Computed values

silicon monoarsenide, two-dimensional structure / GGA-PBE / ionization potential 5.41 eV
B2NP(11-20) surface (R3m, #160), 8.6 Å thick layer / GGA-PBEsol / ionization potential 4.86 eV
BeGeAs2 (R3m), (11-20) surface, 9.7 Å film / GGA-PBEsol / ionization potential 5.07 eV
Li2PdO2(010) surface (Immm, #71), 5.7 Å thick layer / GGA-PBEsol / ionization potential 4.26 eV
hexagonal La2O3 (P-3m1), (0001) surface, 18.1 Å film / GGA-PBEsol / ionization potential 5.51 eV
ordered Ga0.5Al0.5N, (11-20)-oriented slab, ≈8-Å-thick layer / LDA / ionization potential 5.84 eV
ZnTiSb2 (R3m), sheet, 1 layer / LDA (remark: doubtful) / ionization potential 4.74 eV
ordered Mg0.75Zn0.25O(11-20) surface (R-3m, #166), 6.0 Å thick layer / GGA-PBE / ionization potential 4.83 eV
ilmenite cadmium metastannate(0001) surface (R-3, #148), 5.0 Å thick layer / vdW-DF-cx / ionization potential 6.05 eV
BaAg2TiS4(010) surface (I222, #23), 10.5 Å thick layer / rev-vdW-DF2 / ionization potential 5.61 eV
orthorhombic cadmium diphosphide(010) surface, 11.0 Å thick layer / r²SCAN / ionization potential 4.93 eV
zincblende indium(III) arsenide(110) surface (F-43m, #216), 8.6 Å thick layer / GGA-PBEsol / ionization potential 4.92 eV; vs measured: ionisation energy 5.31 eV (single crystal, (110) face, 2.5e+15 carriers per cm³, 300 K, photoelectric emission)